harmonic transition-state theory on r2SCAN+rVV10//rev-vdW-DF2 gives HCOOH(a) → COOH(a) + H(a) on the Ru(0001) surface with a preadsorbed oxygen density of 9.8 atoms/nm² (1.02 nm² cell) (remark: the same calculation in rev-vdW-DF2 missed its lab check on clean surfaces' barriers; the barrier may be too high, as the path starts above the reactants' lowest state) a log10(k_f/s⁻¹) at 200 °C of 1.7, a log10(k_f/s⁻¹) at 300 °C of 3.6, a log10(k_f/s⁻¹) at 400 °C of 4.9 and a log₁₀(k_−1/s⁻¹), reverse step, per site with θ = 1 for each reacting adsorbate, T = 300 °C of 4.7.

harmonic transition-state theory on rev-vdW-DF2 gives CH3CH2OH(ads) → CH2CH2OH(ads) + H(ads) on Me-amd-precovered (2.5 nm⁻²) Rh(111) (1.57 nm² cell, Me-amd: N,N'-dimethylacetamidinate) (remark: this method missed its lab check on clean surfaces' barriers) a log10(k_f/s⁻¹) at 200 °C of 4.5, a log10(k_f/s⁻¹) at 300 °C of 5.8, a log10(k_f/s⁻¹) at 400 °C of 6.8 and a log₁₀(k_−1/s⁻¹), reverse step, per site with θ = 1 for each reacting adsorbate, T = 300 °C of 8.1.

harmonic transition-state theory on optB88-vdW//rev-vdW-DF2 predicts that the reaction AlH3(N(CH3)3)* → AlH2(N(CH3)3)* + H* on Mo(110) precovered with 14.3 Al per nm² (1.12 nm² cell) (remark: the same calculation in rev-vdW-DF2 missed its lab check on clean surfaces' barriers; may be too fast, as any rise to the separated fragments isn't counted) has a log10(k_f/s⁻¹) at 200 °C of 10.2, a log10(k_f/s⁻¹) at 300 °C of 10.8, a log10(k_f/s⁻¹) at 400 °C of 11.2 and a log10 of the reactive sticking coefficient at 300 °C of 0.0.

harmonic transition-state theory on rev-vdW-DF2 gives the reaction Ir(C2H4)2(Cp)* → Ir(cyclo[CCHCHCHCH])(C2H4)2* + H* on Ir(211) (remark: this method missed its lab check on barriers; an adsorbate's ring lies on the surface, and has nearly left its metal; the barrier may be far too high, as the path may not begin at the reactant's lowest pose; it probably has a faster way to split) a log10(k_f/s⁻¹) at 200 °C of 0.7, a log10(k_f/s⁻¹) at 300 °C of 2.6, a log10(k_f/s⁻¹) at 400 °C of 3.9 and a log₁₀(k_−1/s⁻¹), reverse step, per site with θ = 1 for each reacting adsorbate, T = 300 °C of -4.8.

harmonic transition-state theory on RPBE//rev-vdW-DF2 predicts that the reaction Ni(acac)* + H* → Ni* + Hacac* on Al-terminated NiAl(100) (Hacac: acetylacetone (enol), acac: acetylacetonate) (remark: the saddle is only one stage's, and another may be higher; DFT didn't follow the whole path; an earlier saddle may be higher) has a log₁₀(k_1/s⁻¹), forward step, per site with θ = 1 for each adsorbed reactant, T = 200 °C of -7.6, a log₁₀(k_1/s⁻¹), forward step, per site with θ = 1 for each adsorbed reactant, T = 300 °C of -4.1, a log₁₀(k_1/s⁻¹), forward step, per site with θ = 1 for each adsorbed reactant, T = 400 °C of -1.6 and a log₁₀(k_−1/s⁻¹), reverse step, per site with θ = 1 for each reacting adsorbate, T = 300 °C of 0.2.

harmonic transition-state theory on RPBE//rev-vdW-DF2 predicts that the reaction CuI* → Cu* + I* on Al-terminated θ-CuAl2(001) precovered with 21.9 Cu per nm² (1.46 nm² cell) (remark: the surface itself rearranges; the layer rearranges into a lower form than its reference; an adsorbed state may be short-lived; it may split as it lands; the layer has a lower arrangement that the search missed; the barrier may be far too high, as the path may not begin at the reactant's lowest pose; counts from the reactant's rearranged layer; the top may be too high, as its layer is in a higher form than the reactant's; the layer is metastable) has a log10(k_f/s⁻¹) at 200 °C of 2.5, a log10(k_f/s⁻¹) at 300 °C of 4.4 and a log10(k_f/s⁻¹) at 400 °C of 5.7.